{"formula": "Al2IrCoBe8", "sg": "P-4m2", "case": "at p = 6 GPa", "xc": "HSE06 hybrid DFT", "theoretical VBM–CBM gap [eV]": 0.72}